Task: estimate the GGA-PBE result for CaHfS3 [R32].
Answer: bulk modulus B0 69 GPa